Ge (space group Fd-3m), ordered alloy with Al on 1 of 16 Ge sites, neutral Ge15Al cell of symmetry F-43m, in tension along [111], other stresses relaxed | DFT (r2SCAN) | transverse strain (perpendicular to the load and to [1-10], at 1% tensile strain): -0.2 % | transverse strain (perpendicular to the load and to [1-10], at 2.5% tensile strain): -0.5 % | transverse strain (perpendicular to the load and to [1-10], at 5% tensile strain): -0.9 % | transverse strain (perpendicular to the load and to [1-10], at 7.5% tensile strain): -1.2 % | transverse strain (perpendicular to the load and to [1-10], at 10% tensile strain): -1.4 % | transverse strain (perpendicular to the load and to [1-10], at 12.5% tensile strain): -1.7 %
cubic PtAl₂ (platinum dialuminide) (space group Fm3̄m), cubic fluorite, constant equitriaxial tension of 2 GPa plus stretching along [100], other σ components relaxed, Δσ and Δε taken from the equitriaxial state | DFT (r2SCAN) | transverse strain (along [010], at 1% tensile strain): -0.4 % | transverse strain (along [010], at 2.5% tensile strain): -0.9 % | transverse strain (along [010], at 5% tensile strain): -1.9 % | transverse strain (along [010], at 7.5% tensile strain): -2.8 %
hexagonal Ti₅Si₃ (pentatitanium trisilicide) (space group P6₃/mcm), Mn₅Si₃-type crystal, [0001] tensile test, cell otherwise free to relax | DFT (r2SCAN) (remark: run without spin, though a magnetic state lies lower at the highest stress; past the first instability in r2SCAN) | transverse strain (along [2-1-10], at 25% tensile strain): -3.4 % | transverse strain (along [2-1-10], at 27.5% tensile strain): -4.0 %
Ru (space group P63/mmc), ordered alloy with Zn on 1 of 16 Ru sites, neutral Ru15Zn cell of symmetry P-6m2, in tension along [0001], other stresses relaxed | DFT (r2SCAN) (remark: run without spin, though a magnetic state lies lower at the highest stress) | transverse strain (along [2-1-10], at 1% tensile strain): -0.3 % | transverse strain (along [2-1-10], at 2.5% tensile strain): -0.6 % | transverse strain (along [2-1-10], at 5% tensile strain): -1.1 % | transverse strain (along [2-1-10], at 7.5% tensile strain): -1.5 % | transverse strain (along [2-1-10], at 10% tensile strain): -2.0 % | transverse strain (along [2-1-10], at 12.5% tensile strain): -2.4 %
W (wolfram) (space group Im3̄m), ordered alloy with Pb substituting for 1 of 16 W atoms, neutral W₁₅Pb supercell, space group Pm-3m, uniaxial tension along [100], transverse stresses relaxed | DFT (r2SCAN) | transverse strain (perpendicular to the load and to [010], at 1% tensile strain): -0.3 % | transverse strain (perpendicular to the load and to [010], at 2.5% tensile strain): -0.8 % | transverse strain (perpendicular to the load and to [010], at 5% tensile strain): -1.5 % | transverse strain (perpendicular to the load and to [010], at 7.5% tensile strain): -2.3 % | transverse strain (perpendicular to the load and to [010], at 10% tensile strain): -3.1 % | transverse strain (perpendicular to the load and to [010], at 12.5% tensile strain): -4.0 %